bare NiAl(110), surface Ni atom (bonded to 5 Al and 4 Ni, and to Cl of the adsorbate; 0.2 Å below the adsorbate-free surface's top heavy atom; one of 2 alike) beside reacted ClF3 (split into Cl (on Al and Ni) and 3 × F (on Al)), coverage 1.08 per nm² by r2SCAN+rVV10 (remark: other products may be lower) -> shortest bond length Ni-Al 2.37 Å, longest bond length Ni-Al 2.57 Å, shortest bond length Ni-Ni 2.69 Å, longest bond length Ni-Ni 2.91 Å, bond length Ni-Cl (to the adsorbate) 2.38 Å